Computed values

LaTaO4 [Cmc21], temperature: 1200 / PET-MAD corrected by r2SCAN, by classical dynamics at 300 K / linear thermal expansion at 300 K in dynamics under a potential corrected by DFT: 8.1 10⁻⁶/K
hafnium oxide phosphate (Hf2O(PO4)2) [C2/m], temperature: 1200 / PET-MAD corrected by r2SCAN, by classical dynamics at 300 K / linear thermal expansion at 300 K in dynamics under a potential corrected by DFT: 2.3 10⁻⁶/K
magnesium metavanadate (MgV2O6) [I4/mmm], temperature: 800 / PET-OMAD corrected by PBEsol, by classical dynamics at 300 K / linear thermal expansion at 300 K in dynamics under a potential corrected by DFT: -19.0 10⁻⁶/K